According to vdW-DF3-opt2, Sb substituting for P (site 1 of 4) in Ga5AlP4As2 [Pm] (1 in 8) has a computed widest band gap in the vicinity of the Fermi level of 0.834 eV and a computed HOMO-LUMO energy gap ΔEHL of 0.834 eV.

According to r²SCAN+D3(BJ)-ATM, Ge substituting for Sb in La3SbO3 [C2/m] (16.7% Ge) has a computed widest band gap in the vicinity of the Fermi level of 0.645 eV and a computed HOMO-LUMO energy gap ΔEHL of 0.000 eV.

At the DFT (r2SCAN) level, tetragonal MgCdHg2Te4 [I-42m, no. 121] shows a computed widest band gap in the vicinity of the Fermi level of 0.696 eV and a computed HOMO-LUMO energy gap ΔEHL of 0.696 eV.

According to DFT (r2SCAN), bromine incorporated on the oxygen sublattice (6-fold site) in cubic Sr6HfO8 [Fm-3m, no. 225] (12.5% Br substitution) has a computed widest band gap in the vicinity of the Fermi level of 1.570 eV and a computed HOMO-LUMO energy gap ΔEHL of 0.190 eV.

According to B1WC, neutral sulfur on the selenium site (site 1 of 6) in trigonal HfSnSSe3 [P3m1, no. 156] (36-atom simulation cell) has a computed widest band gap in the vicinity of the Fermi level of 1.084 eV and a computed HOMO-LUMO energy gap ΔEHL of 1.084 eV.

At the r²SCAN-L level, monoclinic CsKO [C2/m, no. 12] shows a computed widest band gap in the vicinity of the Fermi level of 0.717 eV and a computed HOMO-LUMO energy gap ΔEHL of 0.717 eV.

According to optPBE-vdW, antimony incorporated on the vanadium sublattice in orthorhombic TiVO4 [Pca2_1, no. 29] (1 of 8 replaced) (remark: doubtful: the cells may differ in a second way, such as a distortion that only some of them made, so their differences needn't come from the stated change) has a computed widest band gap in the vicinity of the Fermi level of 1.694 eV and a computed HOMO-LUMO energy gap ΔEHL of 0.060 eV.

According to hybrid DFT (HSE06), a neutral Zn vacancy (next to 1 S) in HgZn4STe4 [Cm] (30-atom cell) has a computed widest band gap in the vicinity of the Fermi level of 1.435 eV and a computed HOMO-LUMO energy gap ΔEHL of 0.000 eV.

In the lab, undoped GeSe (orthorhombic, Pnma) shows a band gap of 1.1 eV (indirect). According to evGW0@r²SCAN, Mn substituting for Ge in alpha-GeSe [Pnma] (1 in 16) has a computed widest band gap in the vicinity of the Fermi level of 1.343 eV and a computed HOMO-LUMO energy gap ΔEHL of 1.343 eV.

At the WC level, tetragonal RbLaSiC4N8 [I-4, no. 82] shows a computed widest band gap in the vicinity of the Fermi level of 4.210 eV and a computed HOMO-LUMO energy gap ΔEHL of 4.210 eV.

According to DFT-PBEsol, hexagonal FrNiBr3 [P6_3/mmc, no. 194] has a computed widest band gap in the vicinity of the Fermi level of 0.689 eV and a computed HOMO-LUMO energy gap ΔEHL of 0.689 eV.

According to hybrid DFT (HSE06), aluminum incorporated on the tin sublattice (site 2 of 2) in tetragonal SnSi3 [P-4m2, no. 115] (8.33% Al substitution) has a computed widest band gap in the vicinity of the Fermi level of 0.405 eV and a computed HOMO-LUMO energy gap ΔEHL of 0.000 eV.

At the DD-r²SCANH level, orthorhombic Rb2MnSe2 [Ibam, no. 72] (remark: not the ground state) shows a computed widest band gap in the vicinity of the Fermi level of 3.341 eV, a computed HOMO-LUMO energy gap ΔEHL of 3.341 eV and a maximum local spin moment of 4.519 μ_B.

When undoped HgGa2S4 (defect chalcopyrite, I-4) is measured, the band gap is 2.84 eV (298 K). At the DFT (r2SCAN) level, a neutral H interstitial in defect chalcopyrite HgGa2S4 [I-4] (35-atom cell) shows a computed widest band gap in the vicinity of the Fermi level of 2.043 eV and a computed HOMO-LUMO energy gap ΔEHL of 0.000 eV.

At the DFT (r2SCAN) level, bismuth incorporated on the antimony sublattice (site 2 of 2) in rhombohedral B5P2AsSb2 [R3m, no. 160] (1 of 6 replaced) shows a computed widest band gap in the vicinity of the Fermi level of 0.461 eV and a computed HOMO-LUMO energy gap ΔEHL of 0.461 eV.

According to DFT (r2SCAN), a neutral nitrogen vacancy (site 3 of 4) in orthorhombic In3AlN4 [Pmn2_1, no. 31] (32-atom simulation cell) has a computed widest band gap in the vicinity of the Fermi level of 0.886 eV and a computed HOMO-LUMO energy gap ΔEHL of 0.000 eV.

At the hybrid DFT (HSE06) level, a neutral rubidium vacancy (12-fold site) in tetragonal Rb3Mn2Br7 [I4/mmm, no. 139] (24-atom simulation cell) (remark: not the ground state) shows a computed widest band gap in the vicinity of the Fermi level of 2.923 eV, a computed HOMO-LUMO energy gap ΔEHL of 0.000 eV, a total spin moment per cell of 19 μ_B and a maximum local spin moment of 4.497 μ_B.

At the DFT (LDA) level, germanium incorporated on the aluminum sublattice in tetragonal Ag2TlAlS4 [I-4, no. 82] (1 of 4 replaced) (remark: doubtful) shows a computed widest band gap in the vicinity of the Fermi level of 0.338 eV.

At the r²SCAN+D4 level, silver incorporated on the magnesium sublattice in rhombohedral MgCd3S2Se2 [R3m, no. 160] (1 of 4 replaced) (remark: doubtful: the moment doesn't fit the electron count, so bands are partly filled on this k-mesh) shows a computed widest band gap in the vicinity of the Fermi level of 1.457 eV and a computed HOMO-LUMO energy gap ΔEHL of 0.000 eV.

In experiments on MgSe (F-43m), the band gap is 4.05 eV (zinc blende, 300 K). According to DD-r²SCANH, zinc-blende magnesium selenide [F-43m, no. 216] has a computed widest band gap in the vicinity of the Fermi level of 4.637 eV and a computed HOMO-LUMO energy gap ΔEHL of 4.637 eV.

At the r²SCAN+D3(BJ) level, monoclinic Cs2AgCl7 [C2/m, no. 12] shows a computed widest band gap in the vicinity of the Fermi level of 1.208 eV and a computed HOMO-LUMO energy gap ΔEHL of 1.071 eV.

According to DFT (r2SCAN), potassium incorporated on the strontium sublattice in orthorhombic SrMgH4 [Cmc2_1, no. 36] (8.33% K substitution) has a computed widest band gap in the vicinity of the Fermi level of 3.191 eV and a computed HOMO-LUMO energy gap ΔEHL of 0.000 eV.

According to hybrid DFT (HSE06), a neutral nitrogen vacancy (next to 3 Ga and 1 Y) in tetragonal YGa6AlN8 [P-42m, no. 111] (32-atom simulation cell) has a computed widest band gap in the vicinity of the Fermi level of 1.409 eV and a computed HOMO-LUMO energy gap ΔEHL of 0.000 eV.

At the DFT (r2SCAN) level, sulfur incorporated on the oxygen sublattice (site 2 of 7) in monoclinic PZT 75/25 [Cm, no. 8] (4.17% S substitution) shows a computed widest band gap in the vicinity of the Fermi level of 2.500 eV and a computed HOMO-LUMO energy gap ΔEHL of 2.500 eV.